{"compound": "orthorhombic strontium lanthanum iron oxide (SrLaFe₃O₇)", "space_group": "Cmm2, No. 35", "method": "PBE+U", "formation energy from the elements [eV atom⁻¹]": -2.43}
{"compound": "monoclinic Mg₇SeSTe₅", "space_group": "Cm, No. 8", "method": "SCAN", "remark": "doubtful: it includes the strain energy of another functional's geometry", "formation energy from the elements [eV atom⁻¹]": -1.13}
{"compound": "monoclinic TiGe₃O₈", "space_group": "C2/m, No. 12", "method": "MACE-MPA-0 (machine-learned potential)", "formation energy from the elements [eV atom⁻¹]": -2.12}
{"compound": "Sn4GeS3Te2", "space_group": "R3m", "method": "PBEsol", "remark": "doubtful: it includes the strain energy of another functional's geometry", "formation energy from the elements [eV atom⁻¹]": -0.31}
{"compound": "HfZrN2", "space_group": "C2/m", "method": "PBEsol", "formation energy from the elements [eV atom⁻¹]": -1.97}
{"compound": "Lu3Ru2", "space_group": "P63/m", "method": "PET-MAD-S 1.6 (machine-learned potential)", "formation energy from the elements [eV atom⁻¹]": -0.29}
{"compound": "LiMg7", "space_group": "P-6m2", "method": "PBE", "remark": "doubtful: it includes the strain energy of another functional's geometry", "formation energy from the elements [eV atom⁻¹]": -0.01}
{"compound": "orthorhombic calcium lead zirconium oxide (CaPbZr₂O₆)", "space_group": "Pmm2, No. 25", "method": "LDA", "remark": "doubtful: it includes the strain energy of another functional's geometry", "formation energy from the elements [eV atom⁻¹]": -3.15}
{"compound": "triclinic LaMnCrIr₂As₁₂", "space_group": "P1̄, No. 2", "method": "SevenNet-0 (machine-learned potential)", "formation energy from the elements [eV atom⁻¹]": -0.47}
{"compound": "orthorhombic ordered Zr₀.₇₅Hf₀.₂₅O₂", "space_group": "Pmm2, No. 25", "method": "PBEsol", "formation energy from the elements [eV atom⁻¹]": -3.57}
{"compound": "cubic lithium iron boride (Li₂Fe₃B)", "space_group": "P4₃32, No. 212", "method": "PBE", "formation energy from the elements [eV atom⁻¹]": 0.07}
{"compound": "orthorhombic W-Mn compound WMn", "space_group": "Cmm2, No. 35", "method": "PBEsol", "formation energy from the elements [eV atom⁻¹]": 0.14}
{"compound": "tetragonal gold lithium selenide (AuLiSe)", "space_group": "P4/mmm, No. 123", "method": "WC", "remark": "doubtful: it includes the strain energy of another functional's geometry", "formation energy from the elements [eV atom⁻¹]": -0.34}
{"compound": "orthorhombic tetralithium orthosilicate", "space_group": "Cmcm, No. 63", "measured": "Li4SiO4 (P21/m): formation enthalpy = -556.9 kcal/mol (298 K)", "method": "PBEsol", "formation energy from the elements [eV atom⁻¹]": -2.44}
{"compound": "tetragonal lanthanum scandium aluminum oxide (La₂ScAlO₆)", "space_group": "P4/mmm, No. 123", "method": "PBE", "formation energy from the elements [eV atom⁻¹]": -3.31}
{"compound": "AgCu3Ru2S6", "space_group": "C2/m", "method": "MS2", "remark": "doubtful: it includes the strain energy of another functional's geometry", "formation energy from the elements [eV atom⁻¹]": -0.03}